First-principles data

We ran r²SCAN on carbon-site zirconium in 4H-CSi [P6_3mc] (Wyckoff 2a site, 4-fold coordinated by Si, mean neighbour distance 1.89 Å) (remark: the spin is unsure) and found that its Zr site-projected magnetic moment inside the PAW augmentation sphere, defect charge +3 is 0.28 Bohr magnetons, its Zr site-projected magnetic moment inside the PAW augmentation sphere, defect charge +1 is 0.47 Bohr magnetons and its Zr site-projected magnetic moment inside the PAW augmentation sphere, defect charge -1 is 0.43 Bohr magnetons.